Computed values

Compound  Space group  Method  Result
Al3PdY10  No. 194  r2SCAN  Al atomic magnetic moment μ(Al) 0.04 μB
Fr3EuF6  R-3m  r2SCAN  Eu atomic magnetic moment μ(Eu) 5.88 μB
VNaRb2F6  No. 166  r²SCAN+U  V atomic magnetic moment μ(V) 1.54 μB
CrPt6Ga  P4/mmm  r2SCAN  Cr atomic magnetic moment μ(Cr) 3.13 μB
Pd3Sc7  No. 186  r2SCAN  Pd atomic magnetic moment μ(Pd) 0.03 μB
MnTi2Se4  C2/m  r2SCAN  Mn atomic magnetic moment μ(Mn) 4.24 μB; Ti atomic magnetic moment μ(Ti) -0.65 μB
U3Fe2C5  I4/mmm  r2SCAN  Fe atomic magnetic moment μ(Fe) 2.58 μB
In3Bi2O8  No. 12  r2SCAN  Bi atomic magnetic moment μ(Bi) 0.03 μB
Cu2MnV3P6O24  No. 1  r²SCAN+U  Mn atomic magnetic moment μ(Mn) 3.30 μB
V3PuO9  No. 15  r²SCAN+U  Pu atomic magnetic moment μ(Pu) 4.30 μB
C28H22CuN4O6  No. 2  r²SCAN+rVV10  Cu atomic magnetic moment μ(Cu) 0.68 μB
PuY3Rb4O8  No. 166  r2SCAN  Pu atomic magnetic moment μ(Pu) 4.36 μB
RuPdSrO6  No. 149  r2SCAN  Ru atomic magnetic moment μ(Ru) 1.04 μB
bonattite (CuSO4·3H2O)  -  r²SCAN+U  Cu atomic magnetic moment μ(Cu) 0.77 μB
TiNb3(PO4)6  P1  r²SCAN+U  Ti atomic magnetic moment μ(Ti) 0.69 μB
KCaPu2Br8  P2/m  r²SCAN+rVV10  Pu atomic magnetic moment μ(Pu) 5.19 μB
Ni7Sc  No. 187  r2SCAN  Sc atomic magnetic moment μ(Sc) -0.13 μB
UPb2Cs3S6  No. 12  r²SCAN+rVV10  U atomic magnetic moment μ(U) 1.21 μB
PaY2Li2Se6  No. 12  r²SCAN+rVV10  Pa atomic magnetic moment μ(Pa) 0.95 μB
Pd6VHf  No. 123  r2SCAN  V atomic magnetic moment μ(V) 1.79 μB
Pu2NiNaS4  No. 63  r2SCAN  Ni atomic magnetic moment μ(Ni) -0.83 μB; Pu atomic magnetic moment μ(Pu) 4.64 μB
Co4Ni4Rh  I4/mmm  r2SCAN  Co atomic magnetic moment μ(Co) 2.04 μB; Ni atomic magnetic moment μ(Ni) 0.78 μB; Rh atomic magnetic moment μ(Rh) 0.87 μB
Tl2AlCr2Te6  C2/m  r²SCAN+rVV10  Al atomic magnetic moment μ(Al) 0.06 μB; Cr atomic magnetic moment μ(Cr) 3.13 μB
Zr2AgNaF11  No. 2  r2SCAN  Ag atomic magnetic moment μ(Ag) 0.62 μB
MnPu2H6  No. 225  r2SCAN  Mn atomic magnetic moment μ(Mn) -0.28 μB
NiCo8Zr3  No. 160  r2SCAN  Ni atomic magnetic moment μ(Ni) 0.46 μB
FeCmTeO6  No. 163  r²SCAN+U  Fe atomic magnetic moment μ(Fe) -4.01 μB; μCm 6.45 μB; O atomic magnetic moment μ(O) -0.10 μB
Ir3Co  No. 44  r2SCAN  Co atomic magnetic moment μ(Co) 2.23 μB
ZnMnMg14  No. 38  r2SCAN  Mn atomic magnetic moment μ(Mn) 4.24 μB; Zn atomic magnetic moment μ(Zn) -0.03 μB
C14H14F2N2NiO10S2  No. 2  r²SCAN+rVV10  Ni atomic magnetic moment μ(Ni) 1.67 μB
RbPtP2O8  No. 147  r2SCAN  Pt atomic magnetic moment μ(Pt) 0.23 μB
FeMg30SrO32  No. 123  r²SCAN+U  Fe atomic magnetic moment μ(Fe) 3.32 μB